Calculated properties

| formula | symmetry | functional | formation energy [eV per atom] |
|---|---|---|---|
| orthorhombic Sr₂Ru₂N₃F₃ | No. 42 | PBE | -1.31 |